First-principles data

r²SCAN with HSE06's shift run on amorphous Si-Ca-Y-O-N (cation ratio Si:Ca:Y = 69:26:5, N/(N+O) = 0.64) (remark: a learned potential made the glass) finished: calculated optical band gap Eg from the Tauc plot = 4.675 eV, n at 633 nm = 1.902
r²SCAN with HSE06's shift run on amorphous Si66B21Ca13 oxynitride with 16% N (remark: a learned potential made the glass) finished: calculated optical band gap Eg from the Tauc plot = 5.932 eV, n at 633 nm = 1.599
r²SCAN with HSE06's shift run on amorphous TaBaZrOx (Ta:Ba:Zr = 54:31:15) (remark: a learned potential made the glass) finished: calculated optical band gap Eg from the Tauc plot = 5.032 eV, n at 633 nm = 1.985
r²SCAN with HSE06's shift run on amorphous Si53B25Sr22 oxynitride with 42% N (remark: a learned potential made the glass) finished: calculated optical band gap Eg from the Tauc plot = 5.233 eV, n at 633 nm = 1.733
r²SCAN with HSE06's shift run on amorphous Si77B23 oxide (remark: a learned potential made the glass) finished: calculated optical band gap Eg from the Tauc plot = 8.385 eV, n at 633 nm = 1.465
r²SCAN with HSE06's shift run on amorphous aluminum boron oxide (B/(Al+B) = 0.5) (remark: a learned potential made the glass) finished: calculated optical band gap Eg from the Tauc plot = 6.912 eV, n at 633 nm = 1.582
r²SCAN with HSE06's shift run on amorphous SiBPOx (Si:B:P = 44:37:19) (remark: a learned potential made the glass) finished: calculated optical band gap Eg from the Tauc plot = 7.687 eV, n at 633 nm = 1.465
r²SCAN with HSE06's shift run on amorphous AlSiYOx (Al:Si:Y = 53:34:13) (remark: a learned potential made the glass) finished: calculated optical band gap Eg from the Tauc plot = 6.388 eV, n at 633 nm = 1.640
r²SCAN with HSE06's shift run on amorphous ZrAlTiOx (Zr:Al:Ti = 69:18:13) (remark: a learned potential made the glass) finished: calculated optical band gap Eg from the Tauc plot = 4.449 eV, n at 633 nm = 2.150
r²SCAN with HSE06's shift run on amorphous aluminum scandium oxide (Al0.9Sc0.1O1.5) (remark: a learned potential made the glass) finished: calculated optical band gap Eg from the Tauc plot = 6.098 eV, n at 633 nm = 1.719
r²SCAN with HSE06's shift run on amorphous La-Hf-Si-O-N (cation ratio La:Hf:Si = 46:38:16, N/(N+O) = 0.06) (remark: a learned potential made the glass) finished: calculated optical band gap Eg from the Tauc plot = 4.711 eV, n at 633 nm = 2.017
r²SCAN with HSE06's shift run on amorphous ZrTiAlOx (Zr:Ti:Al = 36:34:30) (remark: a learned potential made the glass) finished: calculated optical band gap Eg from the Tauc plot = 4.471 eV, n at 633 nm = 2.121